Simulation summary

We ran r2SCAN on Sr3Pd6Sn2 (space group Im-3m) and found that its modulus of elasticity in shear is 30.2 GPa, its Young's modulus is 78.4 GPa, its Poisson's ratio is 0.30, its crystallographic density Dx is 7.61 g/cm3, its B is 64.9 GPa and its universal elastic anisotropy (AU) is 0.30. When Sr4GeTe5 (space group I4) is calculated with r2SCAN+rVV10, the energy separation between the two highest valence bands is 0.07 eV. When monoclinic Y4CI5 (space group C2/m, monoclinic) is calculated with r2SCAN+rVV10, the calculated band gap is 0.00 eV. When tetragonal La2Y4Sb3N2 (space group I4/mmm, tetragonal) is calculated with r2SCAN+rVV10, the Sb 5s orbital occupancy per atom is 1.5, the occupied Sb 5s band centre relative to EF is -9.79 eV, the Sb 5p orbital occupancy per atom is 3.8, the occupied Sb 5p band centre relative to EF is -2.98 eV, the N 2p orbital occupancy per atom is 4.1 and the occupied N 2p band centre relative to EF is -3.48 eV. When tetragonal Ni2PdPtGe2 (space group P4mm, tetragonal) is calculated with r2SCAN, the single-crystal elastic constant C11 is 238 GPa, the single-crystal elastic constant C12 is 164 GPa, the single-crystal elastic constant C13 is 150 GPa, the single-crystal elastic constant C33 is 328 GPa, the single-crystal elastic constant C44 is 43.8 GPa and the single-crystal elastic constant C66 is 75.5 GPa. We ran r2SCAN on tetragonal VNiRhGa (space group I-4m2, tetragonal) and found that its real relative permittivity (n² − k²) at 633 nm is 14 and its optical dielectric constant (imaginary part, 633 nm) is 29. When triclinic C17H17BrO3 (space group P-1, triclinic) is calculated with r2SCAN+rVV10, the effective mass of electrons is 6.40 mₑ. When Ag2AuSiTe4 (space group I-42m) is calculated with r2SCAN+rVV10, the interband ε2 at 0.5 eV is 16, the interband ε2 at 0.75 eV is 13, the interband ε2 at 1 eV is 5.2, the interband ε2 at 1.25 eV is 3.1, the interband ε2 at 1.5 eV is 2.0 and the interband ε2 at 2 eV is 6.2. When rhombohedral La4MgAgZn2 (space group R-3m, rhombohedral) is calculated with r2SCAN, the Zn 3d orbital occupancy per atom is 9.9 and the occupied Zn 3d band centre relative to EF is -7.07 eV. When rhombohedral Cs4Mg3CdF12 (space group R-3m, rhombohedral) is calculated with r2SCAN shifted to the HSE06 gap, the RI at 589 nm (polarization ⊥ c) is 1.51 and the refractive index along the c axis at 589 nm is 1.50. When monoclinic NaGdCoWO6 (space group P2_1, monoclinic) is calculated with HSE06, the calculated band gap is 3.69 eV. When hexagonal Ta4GaAlC2 (space group P-6m2, hexagonal) is calculated with r2SCAN, the density of states at the Fermi energy including spin-orbit interaction is 0.39 per eV per atom. When tetragonal NbNi14Sn (space group P4/mmm, tetragonal) is calculated with r2SCAN, the m(Nb) is -0.12 μ_B. When cubic Ra2NiNpO6 (space group Fm-3m, cubic) is calculated with r2SCAN+U, the cell volume per atom is 14.9 A^3/atom. We ran r2SCAN on orthorhombic Y3Al4 (space group Immm, orthorhombic) and found that its μ_0M_s is 0.071 T and its spin polarization at EF is 22 %. When Ca2YBiO6 (space group R-3) is calculated with r2SCAN, the average Bader charge of Ca is 1.60 e, the average Bader charge of Y is 2.23 e, the average Bader charge of Bi is 2.61 e and the average Bader charge of O is -1.34 e.